Computed values

Calculations on amorphous SiO₂ bearing 4.1 OH per nm², with adsorbed CH₄ (coverage 0.69 per nm², intact) with RPA@PBEsol//r2SCAN+rVV10 (remark: the same calculation in CCSD(T)-corrected RPA+rSE missed its lab check; one small patch, and a learned potential made the glass; the surface is metastable, as it has a lower form) yield a ΔE_ads (negative means binding) of -0.14 eV.
With vdW-DF2, we obtain for AlMe3 adsorbed on bare Ru(0001) (coverage 0.99 per nm², intact) (remark: the same calculation in r2SCAN+rVV10 missed its lab check; counts from the monomer, though the vapour can be largely dimers; at best metastable, as a reacted form is lower in r2SCAN+rVV10) a ΔE_ads (negative means binding) of -0.90 eV.